Calculated properties

crystal & space group & case & functional & electron band mass [m_e] \\
\hline
SrZrSbPO8 & Cm, #8 & on the lattice of SrZrSbAsO8 & DFT (r2SCAN) & 0.87 \\
TeO3 & P-42_1c, #114 & at 2 GPa & r2SCAN+D3(BJ) & 0.35 \\
OCl2 & I4_1/amd, #141 & at 1 GPa & EV93 & 1.09 \\
C4H6Cl10Si4 & P-1, #2 & - & DFT-LDA & 0.76 \\